{"compound": "m-hafnia", "system": "(S_O–W_Hf) defect complex", "method": "HSE06", "remark": "S_O–W_Hf(+8) may not be converged; the host may rearrange around S_O–W_Hf(+8); S_O(+8) may not be converged; a level of S_O–W_Hf may be missing", "E_bind (Fermi level at the host's own trapped hole's level, > 0 is attractive) [eV]": -2.67}